First-principles data

According to r2SCAN+rVV10, SnAgTe$_{2}$ [R$\bar{3}$m] has an unscreened free-carrier plasma energy ħω_p of 4.74 eV, a lowest of the three principal unscreened plasma energies of 4.55 eV, a lowest plasmon frequency of 6.41 eV, a solar energy absorption of an opaque layer of 48 %, a T$_{vis}$ of a 10 nm film of 34 % and a width of the hyperbolic region of 0.00 eV.